Formula	Space group	Case	Method	Remark	Substitution energy [eV]
rhombohedral SrCa2Pt9	R-3m, rhombohedral	Zr_Sr center, 1 in 4	PBEsol	-	0.63
CsRbTe3	Cc	Se substituting for Te (5-fold site), 1 in 18	BLYP	doubtful: it includes the strain energy of another functional's geometry	0.01
Ruddlesden–Popper Ba3Sn2O7	-	In_Sn center, 1 in 4	MACE-MPA-0 (machine-learned potential)	-	1.54
MoN	P63/mmc	Pb substituting for Mo (site 2 of 2), 1 in 16	LDA	doubtful: it includes the strain energy of another functional's geometry	6.72
tetragonal platinum(II) sulfide	P42/m, tetragonal	Sn_S center, 1 in 16	r²SCAN	-	2.28
trigonal Pd4Ag5Sn3	P3m1, trigonal	Li_Ag center (site 2 of 5), 1 in 20	r²SCAN	-	-0.67
cubic Nb3Co	Pm-3n, cubic	Rh_Co center, 1 in 8	PET-OMat-S (machine-learned potential)	-	-1.01
monoclinic Sc2GeTe4	C2/m, monoclinic	Pb_Ge center, 1 in 5	AM05	doubtful: it includes the strain energy of another functional's geometry	-0.41